First-principles data

mBEEF gives Al substituting for Si (Al_Si) in tetragonal BaScSi in P4/nmm, #129 (1-in-8 replacement) a density of states within about 0.4 eV of the Fermi level of 0.760 states/eV per atom.
r²SCAN gives La5Sn2Ge in Pbam a density of states within about 0.4 eV of the Fermi level of 0.902 states/eV per atom.
BLYP gives CrCoIr2 in P4/mmm (remark: doubtful) a density of states within about 0.4 eV of the Fermi level of 1.048 states/eV per atom, a spin polarisation near the Fermi level of 37.63 % and a largest spin moment on one atom of 1.747 μB.
HSE predicts that a neutral missing Se atom (v_Se) in monoclinic Sc₃Bi₂Se in C2/m, #12 (36-atom host supercell) has a density of states within about 0.4 eV of the Fermi level of 0.357 states/eV per atom.
GGA-PBEsol gives Ga substituting for Sb in YZrSb in I4/mmm (1 in 10) a density of states within about 0.4 eV of the Fermi level of 0.937 states/eV per atom.
r²SCAN predicts that Zn substituting for Pt (Zn_Pt) in orthorhombic Sr₅Pt₂Sn in Fmmm, #69 (1-in-8 replacement) has a density of states within about 0.4 eV of the Fermi level of 0.566 states/eV per atom.
r2SCAN+SOC predicts that Ta substituting for Ca (Ta_Ca) (next to 6 Ge) in hexagonal CaInGe in P6₃/mmc, #194 (25% Ta doping) (remark: doubtful: it relaxed to a cell whose proportions differ from the given one's by over 8%) has a density of states within about 0.4 eV of the Fermi level of 0.466 states/eV per atom.
rVV10 gives P substituting for Se (P_Se) (site 1 of 4) in monoclinic TiSn₂S₂Se₄ in Cm, #8 (1-in-12 replacement) a density of states within about 0.4 eV of the Fermi level of 0.436 states/eV per atom.
MS1 gives a neutral missing Si atom (v_Si) in tetragonal CaAu₆Si₂ in P4/mmm, #123 (36-atom host supercell) a density of states within about 0.4 eV of the Fermi level of 0.314 states/eV per atom.
SOGGA predicts that tetragonal Sc₃Ir₂Cu in P4/mmm, #123 has a density of states within about 0.4 eV of the Fermi level of 0.503 states/eV per atom.
GGA-PBEsol gives monoclinic Ni₃B₂ in C2/m, #12 a density of states within about 0.4 eV of the Fermi level of 0.461 states/eV per atom.
r2SCAN+rVV10 gives a neutral missing Mo atom (v_Mo) (next to 10 Mo and 4 Ta) in tetragonal TaMo₂ in P4/mmm, #123 (24-atom host supercell) a density of states within about 0.4 eV of the Fermi level of 0.657 states/eV per atom.